According to DD-PBE0 on HSE06 geometries, Zn_Ga-Sc_Ga in wurtzite GaN (No. 186) (charge 0, spin 1/2, about Cs symmetry, nucleus: Ga with 4 N at 1.94 to 1.95 Å, 4.43 Å from the atom with the most spin, mean of 2 alike) (remark: the isotropic part lacks core polarization) has an isotropic hf interaction constant a of ⁶⁹Ga of -11.7 MHz and an axial hyperfine coupling constant b of ⁶⁹Ga (with A∥ = a + 2b) of 0.82 MHz.